Computed values

formula  space group  system  theory  remark  result  experiment
LaIr3Ni2  P6/mmm  -  r2SCAN  -  average volume per atom 16.2 Å^3/atom  -
BaCaLi2Zn2  P-3m1, no. 164  -  r2SCAN+SOC  -  DOS within ~0.2 eV of E_F 0.775 states/eV per atom  -
BeCu2PbTe4  I-4  -  PET-OMat-S (machine-learned potential)  without LO-TO splitting  ω_max(Γ) 414 1/cm  -
In4AlPAs4  I-4m2  on the lattice of In4AlPSb4  r2SCAN  -  mean nearest-neighbour distance 2.729 Å; As-site bond length averaged over the 4 nearest neighbours 2.755 Å  -
Sc2PbHfO6  R3, no. 146  -  r2SCAN  -  average volume per atom 13.0 Å^3/atom  -
LiAg2NbS4  P-42m  -  PBEsol  doubtful  harmonic average of the effective mass of holes over crystal directions 0.791 m_0  -
RuGe  Pm-3m  -  HSE06  -  average volume per atom 13.4 Å^3/atom  -
TaRuNi4  F-43m, no. 216  -  HSE06  doubtful  average volume per atom 12.1 Å^3/atom  -
Hf2MoSiC4  P3m1, no. 156  +1.5% uniaxial deformation along [1-100]  PET-OMAD-S (machine-learned potential)  -  strain energy per atom 1.366 meV atom⁻¹; uniaxial tensile stress (negative in compression) 2.258 GPa  -
Ge2Sn5C  Pmm2, no. 25  -  r2SCAN  -  DOS within ~0.2 eV of E_F 0.217 states/eV per atom  -
LaPtI  P-3m1, no. 164  +1.5% equibiaxial strain in (0001)  rVV10  -  average volume per atom 33.6 Å^3/atom  -
Cd4HgSeTe4  I-4, no. 82  -  HSE06  -  theoretical minimum direct band gap 1.142 eV  -
SrSnSe2  Cm, no. 8  -  vdW-DF  -  m_e* 0.24 m_0  -
TiZn2  P-3m1, no. 164  in the ScZn2 lattice  PBEsol  -  (ρλ)_c 23.86 10⁻¹⁶ Ω m²  -
Zr8CN  Fm-3m, no. 225  -  PBEsol  -  DOS within ~0.2 eV of E_F 0.958 states/eV per atom; arithmetic mean of the Voigt and Reuss shear moduli 71.35 GPa; Hill-averaged Young's modulus 182.9 GPa; single-crystal elastic constant C11 223.8 GPa; single-crystal elastic constant C12 97.77 GPa; single-crystal elastic constant C44 77.50 GPa  -
MgIrGa  I4mm, no. 107  -  HSE06  -  average volume per atom 15.1 Å^3/atom  -
InGa3Sb2As2  R3m, no. 160  -  r2SCAN  without LO-TO splitting  ω_max(Γ) 256 1/cm  -
L12 VPd3  -  +2.25% strain along [111], no Poisson relaxation  HISS  not the ground state  net magnetic moment μ 0.79 μB/atom  -
TaZnAl  P4/nmm  -  optB86b-vdW  -  average volume per atom 16.5 Å^3/atom  -
Ag2SnGeBr6  R3, no. 146  -3% uniaxial deformation along [0001]  PET-MAD-S 1.6+D3(BJ) (machine-learned potential)  -  average volume per atom 30.6 Å^3/atom  -
Ta2NbCN2  Imm2, no. 44  -  N12  -  DOS within ~0.4 eV of E_F 0.242 states/eV per atom  -
Mg7Se2Te5  R3m, no. 160  strained +1.8% in shear between [11-20] and [0001]  CAM-B3LYP  doubtful: the k-mesh, or the interpolation on it, may be too coarse  theoretical minimum direct band gap 7.734 eV  -
CdCN2  R-3m, no. 166  -  PET-OMAD-S (machine-learned potential)  -  formation energy from the elements 0.03 eV per atom  -
SnS2  R-3m  -0.8% biaxial strain in the (0001) plane  r2SCAN+D3(BJ)  -  cell parameter a 3.630 Å; c 53.91 Å; mass per unit volume 4.441 g/cm3; mean nearest-neighbour distance 2.561 Å; min. Sn–1NN distance 2.561 Å; first-shell Sn bond distance (max.) 2.561 Å  unstrained SnS2 (P-3m1): density = 4.47 g/cm³; unstrained SnS2 (rhombohedral R-3m): a = 3.64, c = 53 Å